Computed values

At the HSE06 level, LuCuTe2 [P3m1] shows a theoretical band gap of 1.24 eV.
According to r2SCAN+rVV10, K2Tl8Se5 [I422] has a mass per unit volume of 7.51 g/cc, an energy relative to competing phases of -4 meV atom⁻¹ and a cohesion energy of 2.89 eV per atom.
At the r2SCAN level, Ta4Fe3 [P6/mmm] shows a net spin moment of 0.69 Bohr magnetons per atom.
According to r2SCAN, TiRhBi [F-43m] has a mass per unit volume of 9.88 g/cc, an energy relative to competing phases of -60 meV atom⁻¹ and a cohesion energy of 4.74 eV per atom.
At the r2SCAN level, Mg3Zr2N4 [R-3m] shows a formation enthalpy of -1.16 eV per atom.
At the PBE level, Ho3Pt3PbGe2 [P-62m] shows a formation enthalpy of -0.91 eV per atom.
At the r2SCAN level, BeB2O4 [Cc] shows a mass per unit volume of 3.16 g/cc and a cohesion energy of 6.61 eV per atom.
According to PBE, ScTiAs [I4/mmm] has a formation enthalpy of -0.99 eV per atom.
At the r2SCAN level, LaIr2 [Fd-3m] shows a formation enthalpy of -0.78 eV per atom.
At the r2SCAN+rVV10 level, Nowotny–Juza lithium zinc phosphide shows a K0 of 72 GPa.
According to r2SCAN+rVV10, cubic magnesium hexafluorozirconate has a mass per unit volume of 3.02 g/cc, an energy relative to competing phases of 26 meV atom⁻¹ and a cohesion energy of 5.62 eV per atom.
At the HSE06 level, Li4MgN2 [R-3m] shows a theoretical band gap of 3.20 eV.
According to r2SCAN, CuMgMn3O8 [C2/m] has a net spin moment of 0.00 Bohr magnetons per atom.
At the r2SCAN+rVV10 level, Cu3BrCl2 [I-4m2] shows a theoretical band gap of 0.93 eV.
According to a test of r2SCAN+U+rVV10's magnetic order (no splitting calculated), FeCrBr4 [P2_12_12] has a HSE06-calculated average altermagnetic (AM) splitting of opposite-spin bands of 0.000 eV.
At the r2SCAN level, MoGeSi [P4/mmm] (spin polarisation off) shows a mass per unit volume of 7.67 g/cc, a cohesion energy of 5.00 eV per atom and a Fermi-level density of states of 0.074 per eV per atom.
At the r2SCAN+U level, Cr3V5O16 [P1] shows a formation enthalpy of -2.36 eV per atom.
According to PBE, CaBe2N2 [I4/mcm] has a formation enthalpy of -1.09 eV per atom.
When Sb2O3 (phase not stated) is measured, the cohesive energy is 4.0547 eV per atom (0 K). When Sb2O3 (valentinite, Pccn) is measured, the density is 5.7 g/cm³. At the PBE level, antimony trioxide [Imm2] shows a mass per unit volume of 4.00 g/cc, an energy relative to competing phases of 7 meV atom⁻¹ and a cohesion energy of 4.23 eV per atom.
At the r2SCAN level, LuIn4 [C2/m] (spin polarisation off) shows a formation enthalpy of -0.32 eV per atom.
According to PBE, Ni4H3 [Pm-3m] has a net spin moment of 0.04 Bohr magnetons per atom.
Experiment gives LaPd2As2 (ThCr2Si2 type, collapsed tetragonal, I4/mmm) a band gap of 0 eV (a metal, no gap). According to r2SCAN, LaPd2As2 [P4/nmm] has a theoretical band gap of 0.00 eV.
According to r2SCAN, HfNi2Pt [P4/mmm] has a net spin moment of 0.00 Bohr magnetons per atom.
According to r2SCAN, CaMgCu [Pnma] has a net spin moment of 0.00 Bohr magnetons per atom.